{"compound": "vacant O site near the boundary between non-crystalline La2O3 and non-crystalline SiO2", "system": "3.1 Å into the amorphous La2O3 from interface 1, total charge +1, reaction: H in the O vacancy → the vacancy + H on a nearby anion", "method": "HSE06 + transition-state theory with a kT/h prefactor", "remark": "one path at one site in one model; a lower spin state wasn't relaxed; not checked against measurements", "log10 kf (kf in s⁻¹, ZPE-corrected) at 125 °C": -22.0, "log10 kf (kf in s⁻¹, ZPE-corrected) at 400 °C": -7.5}
{"compound": "homogeneous gas reaction NbI5 + SiF2 → Nb(SiF2I)I4 (bond insertion)", "method": "PW6B95-D3(BJ)//ωB97X-D3(BJ)", "remark": "the same calculation in ωB97M-V missed its lab check on transition metals' reaction enthalpies", "ΔH_rxn at 298 K [kJ/mol]": -144.1}
{"compound": "silicon-I", "system": "W_i", "method": "HSE06", "remark": "a lower state may be missing; this method missed its lab check", "highest stable charge state [e]": 1, "minimum stable charge state [e]": 0.00}
{"compound": "dissociative electron ionisation of an isolated MnO2 molecule giving neutral MnO, O⁺ and 2 outgoing electrons", "method": "PBE0-D3(BJ)//ωB97X-D3(BJ)", "remark": "not checked against measurements", "reaction threshold energy from thermochemistry at 0 K [eV]": 17.68}
{"compound": "an isolated pair of neutral Zr and Pb atoms", "system": "lowest electronic state found, relative to the separate atoms", "method": "scalar-relativistic MP2", "remark": "not checked against measurements; lacks spin-orbit coupling, which matters here; less sure, as one determinant describes the pair poorly", "pair interaction energy at an interatomic distance of 1.8 Å [eV]": 10.79, "pair interaction energy at an interatomic distance of 2.6 Å [eV]": -1.389}
{"compound": "β-Si3N4(0001) terminated by 6.0 NH2 and 6.0 NH per nm², after substitution of 4.0 NH2 per nm² by F", "system": "periodic surface cell, 1.50 nm² in area", "method": "r2SCAN+rVV10", "number of cleaved back bonds in the supercell": 0.0}
{"compound": "OH-covered monoclinic HfO2(-111) (2.3 terminal OH nm⁻², 2.3 bridging OH nm⁻²)", "system": "gain peak (mostly the bend of NH bonded to C and Hf) in the infrared difference spectrum (after less before, reacting groups only, field normal to the surface, 20 cm-1 line width) of the step OH* + aniline → NHPh* + H2O, computational cell 1.3 nm² in area", "method": "r2SCAN+rVV10", "remark": "not checked against measurements; the product may have lower forms", "ΔIIR gained per cell (equal-height single line) [km/mol]": 19}
{"compound": "gaseous Fe(iPr-amd)", "system": "name: (N,N'-diisopropylacetamidinato)iron", "method": "ωB97M-V//ωB97X-D3(BJ)", "Fe 3d AO contribution to the excess-electron MO (optimized anion) [%]": 50, "Fe 4s AO contribution to the excess-electron MO (optimized anion) [%]": 39, "excess-electron orbital weight outside the occupied free-atom shells (relaxed anion) [%]": 7, "RMS orbital radius of the additional electron in the relaxed negative ion [Å]": 1.8}
{"compound": "Na + Mn system (two neutral atoms in free space)", "system": "lowest-energy state found, zero impact parameter, as a function of c.m. collision energy", "method": "scalar-relativistic PBE0", "remark": "not checked against measurements", "r_min at 1000 eV [Å]": 0.4134, "r_min at 3000 eV [Å]": 0.2655}
{"compound": "the gas-phase dissociation HfCl4(OMe2)⁺ → HfCl3(OMe2) + Cl⁺", "method": "ωB97M-V//ωB97X-D3(BJ)", "remark": "not checked against measurements", "dissociation energy (T = 0 K) [eV]": 8.29}
{"compound": "tetragonal Ba5 Sn3", "space_group": "I4/mcm", "system": "r2SCAN-relaxed structure", "method": "r2SCAN + Boltzmann transport with a constant mean free path", "remark": "this method missed its lab check; its Fermi surface is small, so slight doping could change this greatly; the bands' parts of the mean Hall coefficient nearly cancel, so unequal scattering could change even its sign; so anisotropic that a polycrystal's value can lie far from the mean", "ordinary Hall effect (OHE) coefficient in a weak a-axis magnetic field at 295 K (negative for electrons) [×10⁻¹⁰ m³/C]": -121, "normal Hall coefficient at 295 K in a weak magnetic field parallel to c (negative for n-type conduction) [×10⁻¹⁰ m³/C]": 182, "orientation-averaged normal Hall coefficient at 295 K (low field, negative for n-type conduction) [×10⁻¹⁰ m³/C]": -20.2}
{"compound": "wurtzite gallium nitride", "space_group": "P6_3mc", "system": "Co_i, charge +1, spin 1, about C3v symmetry, nucleus: Ga with 4 N at 1.94 to 1.96 Å, 3.81 Å from the atom with the most spin, mean of 3 alike", "method": "r2SCAN on HSE06 geometries", "remark": "the isotropic part lacks core polarization; in a test radical the isotropic part was over 25% off the all-electron value", "isotropic hf interaction constant a of ⁶⁹Ga [MHz]": -1.15, "axial hyperfine coupling constant b of ⁶⁹Ga (with A∥ = a + 2b) [MHz]": -0.35}
{"compound": "ZrPt", "space_group": "Cmcm", "system": "r2SCAN structure, axes a < c < b", "method": "PBEsol + Boltzmann transport with a constant mean free path", "remark": "the same calculation in r2SCAN missed its lab check; the lattice has imaginary phonons at 295 K in one or more functionals", "Hall carrier density at 295 K from the absolute value of the average Hall coefficient [×10²² cm⁻³]": 2.36, "Hall-effect mobility at 295 K per nm of carrier mean free path [cm²/Vs]": 1.50}
{"compound": "amorphous multicomponent oxide with In, Ga and Zn cations in a mole ratio of 1:1:2", "system": "O atom (bonded to 1 In, 1 Ga and 2 Zn; 2.92 Å from the defect) at an O vacancy (charge +2; the missing O was bonded to 1 Ga and 2 Zn; nearest metals Zn at 2.4 Å, Zn at 2.5 Å, Ga at 3.0 Å, Zn at 3.6 Å and Zn at 3.6 Å)", "method": "r²SCAN", "remark": "not checked against measurements; a learned potential made the glass; without the cell's charged background, about 0.2 eV higher per unit of positive charge; with the core hole its sign may differ", "O 1s XPS binding energy shift (initial-state approximation) referenced to the mean of all O sites in the defect-free film [eV]": -0.05, "O 1s binding energy shift in the initial-state approximation, relative to the same atom without the defect [eV]": 0.46}
{"compound": "OH⁻-induced splitting of the Si–N bond of the water-solvated silicon nitride cluster Si(NHSiH3)2F-NHSiH3", "system": "3 extra explicit H2O, [etchant] = 1 M, associative pathway", "method": "B3LYP-D4/C-PCM", "remark": "this method missed its lab check; ωB97M-V's Si-N barriers are far below those from measured etch rates", "Gibbs energy change at 25 °C on going from the structure at the foot of the ωB97M-V barrier to the one at its top [kJ/mol]": 58.0}
{"compound": "gas-phase reaction BMe2(NH2) → BMe(NH2) + Me", "method": "a collision-limit estimate on PBE0-D3(BJ)", "remark": "not checked against measurements", "log10 of an upper bound on the high-pressure rate constant in s⁻¹ at 200 °C": -27.8, "log10 of an upper bound on the high-pressure rate constant in s⁻¹ at 300 °C": -19.6, "log10 of an upper bound on the high-pressure rate constant in s⁻¹ at 400 °C": -13.9}
{"compound": "2Si+1Ga-backed N dangling-bond trap near Si3N4 on polar-face GaN", "system": "1.1 Å into the amorphous Si3N4 from interface 1, the Ga face, (0001), of GaN against Si3N4, total charge 0, reaction: N-H + H′2 → N-H′ + HH′", "method": "r2SCAN+rVV10", "remark": "one path at one site in one model; not checked against measurements", "energy of the reaction's starting structure, taking the isolated uncharged passivated site plus H2 in vacuum as zero [eV]": 0.70, "transition state (TS) energy with the non-interacting neutral passivated defect and H2 gas molecule as the reference [eV]": 3.66, "final-state energy EFS measured from the neutral passivated site and gas-phase H2 at infinite separation [eV]": 0.70}
{"compound": "cubic iridium", "space_group": "Fm-3m", "system": "open step along [11-2] on the (111) surface, no reconstruction, monolayer-high, from the (243) vicinal surface with 8.1 Å wide terraces", "method": "PBEsol", "E_step(unrelaxed) − E_step(relaxed) per step period [meV]": 317, "total coordination deficit per step period relative to the terraces (r_cut = 3.25 Å)": 4, "translational period parallel to the ledge [Å]": 4.70, "step height h [Å]": 2.21}
{"compound": "clean (110) surface of molybdenum", "system": "reaction SiH2(NEt2)2 → SiH(NEt2)2* + H* (SiH2(NEt2)2 = bis(diethylamino)silane) at a full inhibitor layer of aniline (bound by aniline → C6H6N* + ½ H2; 2.6 per nm²), 1.54 nm² of surface per supercell", "method": "r2SCAN+rVV10", "transition-state Si–H distance (reacting atoms) [Å]": 2.25, "transition-state H–Mo distance (reacting atoms) [Å]": 2.27}
{"compound": "diffusion of the Ni vacancy along the coincidence interface of NiAl(110) with bcc Ta(110)", "system": "2:3 lattice match, 0° rotation, strains of 0.1% and 0.1% in Ta", "method": "RPBE", "remark": "the same calculation in r2SCAN missed its lab check; an idealized interface; may depend on the cell's width", "energy barrier to migration along [1-10] [eV]": 1.88, "lowest-direction migration energy relative to bulk [eV]": -1.18, "migration barrier in the easiest direction minus the bulk's, plus the segregation energy [eV]": -1.16}
{"compound": "Hf0.5Zr0.5O2 (polar orthorhombic, No. 29) doped with Al and Ta on 3.12% and 3.12% of the cation sites respectively", "system": "zero stress, single Hf15Zr15AlTaO64 SQS, single domain, axis 1 ∥ long axis, axis 3 ∥ P (fluorite reference)", "method": "r²SCAN", "remark": "not checked against measurements", "stiffness tensor element c44 [GPa]": 87, "stiffness tensor element c55 [GPa]": 81, "stiffness tensor element c66 [GPa]": 121}
{"compound": "amorphous Ga-Zn oxide (Ga:Zn = 5:1)", "system": "Ga atom (bonded to 4 O; 3.24 Å from the defect) at an O vacancy holding one H (charge +1; as H on metal; the missing O was bonded to 2 Ga and 2 Zn; nearest metals Ga at 1.9 Å, Zn at 2.0 Å, Zn at 2.3 Å, Ga at 2.4 Å and Ga at 3.2 Å)", "method": "r²SCAN", "remark": "such values missed their lab check; a learned potential made the glass", "⁷¹Ga C_Q [MHz]": 10.4, "quadrupolar asymmetry": 0.18}
{"compound": "monoclinic Al1 Cu1 (100) surface", "space_group": "C2/m", "system": "outer planes as cut: AlCu/Cu/Al/Al at depths of 0.0/1.1/1.2/1.5 Å, axes: 12.1 × 4.1 × 6.9 Å", "method": "rev-vdW-DF2", "remark": "not checked against measurements", "work function Φ [eV]": 4.49}
{"compound": "dissociation of gas-phase HCS⁺ into CS⁺ and H", "method": "ωB97M-V//ωB97X-D3(BJ)", "remark": "not checked against measurements", "dissociation energy (T = 0 K) [eV]": 6.03}
{"compound": "gas-phase protolysis RuCp2 + N2H4 → Ru(NH2NH)Cp + CpH", "method": "PBE0-D3(BJ)//ωB97X-D3(BJ)", "remark": "the same calculation in ωB97M-V missed its lab check on activation energies; the saddle lies below the separated products; part of the path wasn't followed, so the barrier may be higher", "activation enthalpy at 298 K relative to the separated reactants on the singlet surface [kJ/mol]": 175.2}
{"compound": "gas-phase reaction ZnHCl → Zn + HCl", "method": "transition-state theory on PBE0-D3(BJ)", "remark": "not checked against measurements", "log10(k∞/s⁻¹) at 200 °C": -16.1, "log10(k∞/s⁻¹) at 300 °C": -10.8, "log10(k∞/s⁻¹) at 400 °C": -7.0}
{"compound": "an isolated pair of neutral Sc and Lu atoms", "system": "lowest electronic state found, the interaction energy over the bare nuclei's repulsion", "method": "scalar-relativistic r2SCAN", "remark": "not checked against measurements", "φ(r = 2.2 Å)": -2.3e-05, "φ(r = 2.4 Å)": -0.000109}
{"compound": "gaseous GaCl2Br⁻", "system": "doublet, anion of: bromodichlorogallium", "method": "ωB97X-D3(BJ)", "Ga–Cl distance (center to ligand) [Å]": 2.249, "r(Ga-Br) [Å]": 2.406, "Br-Ga-Cl bond angle [degrees]": 108, "angle between two Ga–Cl bonds [degrees]": 107}
{"compound": "OH-terminated a-WO3 (4.1 OH/nm²) as a model for tungsten native oxide", "system": "trimethoxy(propyl)silane adsorbed, 1.46 nm² of surface per supercell", "method": "transition-state theory on r2SCAN+rVV10", "remark": "not checked against measurements; one patch of a glass that a learned potential made", "activation energy for molecular desorption from the Arrhenius equation at 250 °C [eV]": 1.15, "log₁₀ of the Arrhenius prefactor for desorption of the intact molecule, in s⁻¹, at 250 °C": 19.9, "log10(k_des/s⁻¹) for molecular desorption at 150 °C": 6.2, "log10(k_des/s⁻¹) for molecular desorption at 250 °C": 8.8, "log10(k_des/s⁻¹) for molecular desorption at 350 °C": 10.6, "log10(k_des/s⁻¹) for molecular desorption at 450 °C": 11.8}
{"compound": "cubic ruthenium", "space_group": "Fm-3m", "system": "In on Ru's site at the coherent twin boundary on (111)", "method": "r²SCAN", "Bader charge on In at the site closest to the fault plane [e]": 0.57, "nearest-neighbour distance of In at the site closest to the fault plane [Å]": 2.721, "Q_Bader(In), far from the fault [e]": 0.55, "dNN(In) far from the fault [Å]": 2.767, "relaxation volume at a bulk-like site far from the fault plane [Å3]": 6.5}
{"compound": "zinc-blende indium antimonide", "system": "F_i, dopant-favourable growth limit, μ_F − μ_F(elemental) = -3.65 eV", "method": "r2SCAN+rVV10 with HSE06 band edges", "remark": "an unsure finite-size correction; a lower state may be missing; not checked against measurements", "formation energy E_f of the defect with charge +1 for a Fermi level at the top of the valence band [eV]": 1.20, "formation energy E_f of the defect with charge -1 for a Fermi level at the top of the valence band [eV]": 1.20, "formation energy with the Fermi level at midgap [eV]": 1.02}
{"compound": "gaseous Mo(O)EtCl", "system": "name: chloro(ethyl)oxomolybdenum", "method": "PBE0-D3(BJ)//ωB97X-D3(BJ)", "remark": "not checked against measurements", "vertical detachment energy of the rearranged negative ion [eV]": 2.42}